Calculated properties

We ran r²SCAN on a neutral vacancy on the H sublattice (site 2 of 2) in Ga₄SrCsH₄ (space group P2/m) (40-atom host supercell) and found that its electronic DOS in a window of about ±0.4 eV centered on the Fermi energy is 0.161 states/eV per atom.
We ran SCAN on a neutral vacancy on the W sublattice in δ-WN (space group P6̄m2) (36-atom host supercell) and found that its electronic DOS in a window of about ±0.4 eV centered on the Fermi energy is 0.412 states/eV per atom.
When In₄N₂PSb (space group P1) is calculated with r²SCAN, the electronic DOS in a window of about ±0.4 eV centered on the Fermi energy is 0.174 states/eV per atom.
We ran RPBE on V2CoNiSiGe (space group I212121) (remark: doubtful) and found that its electronic DOS in a window of about ±0.4 eV centered on the Fermi energy is 0.714 states/eV per atom and its DOS spin polarization near EF is 54.79 %.
When W2AlGaB2 (space group C2) is calculated with GGA-PBE, the electronic DOS in a window of about ±0.4 eV centered on the Fermi energy is 0.215 states/eV per atom.
When NbTiSi₄ (space group P2₁/m) is calculated with r²SCAN, the electronic DOS in a window of about ±0.4 eV centered on the Fermi energy is 0.372 states/eV per atom.
When a neutral W-on-Si antisite (site 3 of 4) in W3MoSi8 (space group P2/m) (24-atom cell) is calculated with r²SCAN, the electronic DOS in a window of about ±0.4 eV centered on the Fermi energy is 0.311 states/eV per atom.
When a neutral vacancy on the Cu sublattice in CuW₂Ti₂ (space group Cm) (25-atom host supercell) is calculated with optB88-vdW, the electronic DOS in a window of about ±0.4 eV centered on the Fermi energy is 0.985 states/eV per atom.
We ran GGA-PBE on As substituting for Se (site 2 of 4) in AgFeGa4Se8 (space group P1) (1 in 16) and found that its electronic DOS in a window of about ±0.4 eV centered on the Fermi energy is 0.341 states/eV per atom, its DOS spin polarization near EF is -8.59 %, its M_tot per cell is 7.617 Bohr magnetons and its maximum local spin moment is 3.225 Bohr magnetons.
We ran PW91 on a neutral C vacancy (next to 4 Si) in WSiC2 (space group P3m1) (under -0.5% of biaxial strain in the (0001) plane (on the ordered crystal's own axes), 32-atom cell) and found that its electronic DOS in a window of about ±0.4 eV centered on the Fermi energy is 0.363 states/eV per atom.
When Ta₄HfC₅ (space group C2/m) is calculated with GGA-PBEsol, the electronic DOS in a window of about ±0.4 eV centered on the Fermi energy is 0.282 states/eV per atom.
We ran GGA-PBE on Zr₆HfC₂N₅ (space group P1) and found that its electronic DOS in a window of about ±0.4 eV centered on the Fermi energy is 0.289 states/eV per atom.